Computed values

At the r2SCAN+rVV10 level, Hg3Sc2S6 [R-3, #148] shows a G of 13 GPa and a Young modulus of 37 GPa.
According to r²SCAN, the (110) surface of Ca3Al2Si3O12 [Ia-3d] has a specific surface energy of 1.7 J m-2.
According to r²SCAN, Nb5N6 [C2/m, #12] has an average surface energy of the equilibrium crystal shape of 1.32 J m-2, a relative area of the most exposed facet family in the Wulff construction of 67 %, a Wulff shape flatness of 1, an elongation of the Wulff polyhedron of 1.08, a sphericity Ψ of the equilibrium particle shape of 0.82 and a formation energy of a 5 nm nanoparticle of -1.083 eV per atom.
According to r²SCAN, Sn4Os3O14 [Cmmm] has a ΔEf of -1.5 eV per atom.
According to HSE06, LuInF6 [P21/m] has a calculated bandgap energy of 6.9 eV.
According to rev-vdW-DF2, In2Se3 (diindium triselenide) [R3m, #160] has a D_calc of 5.62 g/cc and an energy above the convex hull of competing phases of -24 meV per atom. In experiments on In2Se3 (phase not stated), the density is 5.7 g/cm³.
At the r²SCAN level, NaBC [P63/mmc] shows an average volume per atom of 9 Å3/atom.
According to r2SCAN+rVV10, K2BaAu4 [R-3m, #166] has a ΔEf of -0.4 eV per atom.
According to r²SCAN, La2ScGaO6 [P21/c] has a bulk modulus B0 of 174 GPa.
According to r²SCAN, the CrCoB (112) surface [Pnma, #62] has an E_vac − EF of 4.7 eV.
According to r²SCAN, L12 Fe3Ga has a magnetic moment of 1.8 Bohr magnetons per atom.
At the HSE06 level, LaAl3SiC4 [I4/m] shows a calculated lowest direct bandgap of 0.93 eV and a calculated band gap including spin-orbit coupling of 0.87 eV.